Calculated properties

rev-vdW-DF2 predicts that atomic Cl adsorbed on Si-terminated TaSi2(10-12) precovered with 7.9 Cl per nm² (1.53 nm² cell) (remark: the surface itself rearranges; the layer rearranges into a lower form than its reference; the layer has a lower arrangement that the search missed; may include a further rebuilding of the surface) has a smallest bond length between Cl of the adsorbate and Ta of the surface of 2.61 Å.